DFT results

According to PBE0-D3(BJ)//ωB97X-D3(BJ), the gas-phase dissociative ionization e⁻ + HfCp2F2 → HfCp2F + F⁺ + 2 e⁻ (remark: not checked against measurements) has a thermochemical threshold E$_{th}$(0 K) of 23.51 eV.